{"compound": "reaction MoOCl3(g) + Al(CH3)3(g) → Mo(s) + AlCl3(g) + CO(g) + 1/2 H2(g) + 2 CH4(g)", "method": "optB88-vdW//rev-vdW-DF2", "remark": "this method missed its lab check, putting depositions too far uphill", "ΔE_elec of reaction [eV]": -1.72, "free energy of reaction, ΔGr, at 200 °C and a partial pressure of 1 bar for each gas [eV]": -2.94, "free energy of reaction, ΔGr, at 300 °C and a partial pressure of 1 bar for each gas [eV]": -3.17, "free energy of reaction, ΔGr, at 400 °C and a partial pressure of 1 bar for each gas [eV]": -3.40}